At the RPBE on r2SCAN+rVV10 geometries level, Ca single atom on freestanding 1H-MoS$_2$ (monolayer) with a 21.8° tilt grain boundary of 5-7 dislocation cores and S-S bonds (remark: not checked against measurements) shows a penetration barrier through the sheet from the landing site of 3.08 eV.
At the rev-vdW-DF2 on r2SCAN+rVV10 geometries level, one Cs atom on free-standing monolayer 1H-MoS2 with a vacancy of one Mo and all its six S neighbours (remark: not checked against measurements; the empty opening is metastable; assumes that the spin changes freely) shows a penetration barrier through the sheet from the landing site of 1.41 eV.
According to RPBE-D3(0) on r2SCAN+rVV10 geometries, one N atom on free-standing monolayer h-BN with a single B vacancy (remark: r2SCAN+rVV10 missed the one such barrier measured; only between two bound sites, not for getting free; leaving the opening costs more; changing places with one of the sheet's atoms may be far easier; partly strain, at r2SCAN+rVV10's lattice constant) has a penetration barrier through the sheet from the landing site of 0.74 eV.
At the RPBE on r2SCAN+rVV10 geometries level, single W atom on defective monolayer h-BN (divacancy, free-standing) (remark: not checked against measurements; assumes that the spin changes freely; leaving the opening costs more) shows a penetration barrier through the sheet from the landing site of 0.94 eV.
According to RPBE on r2SCAN+rVV10 geometries, Mn adatom on free-standing DV-graphene (remark: not checked against measurements; leaving the opening costs more) has a penetration barrier through the sheet from the landing site of 0.32 eV.
According to r2SCAN+rVV10, one Sc atom on free-standing pristine monolayer 1T-TiS2 (remark: not checked against measurements) has a penetration barrier through the sheet from the landing site of 2.77 eV.
According to RPBE on r2SCAN+rVV10 geometries, one Sb atom on free-standing monolayer h-BN with a divacancy (remark: not checked against measurements; leaving the opening costs more) has a penetration barrier through the sheet from the landing site of 1.54 eV.
According to RPBE on r2SCAN+rVV10 geometries, single Mn atom on free-standing ML 1T-TiS$_2$ with a top-bottom S vacancy pair at the shortest possible separation (remark: not checked against measurements; the empty opening is metastable) has a penetration barrier through the sheet from the landing site of 0.90 eV.